Computed values

trigonal Mg₃ZrSn₄I₁₈ in #143 was studied in HSE06 hybrid DFT, where its total magnetic moment per atom equals 0.00 μB per atom.

orthorhombic Lu₂NiSi₆ in #65 was studied in r2SCAN meta-GGA, where its total magnetic moment per atom equals 0.00 μB per atom.

Within r2SCAN+rVV10, triclinic MgHg₂Cd₈ReS₁₂ in #1 (remark: the magnetic order is undecided) is found to have a total magnetic moment per atom of 0.00 μB per atom.

tetragonal Na₂CuSbS₄ in #82 was studied in HSE06 hybrid DFT, where its total magnetic moment per atom equals 0.00 μB per atom.